Q: What does r²SCAN give for Ba2InNbO6 [Fm-3m, #225]?
A: The self-trapped hole level depth is 1.48 eV and the STH binding energy is 0.41 eV.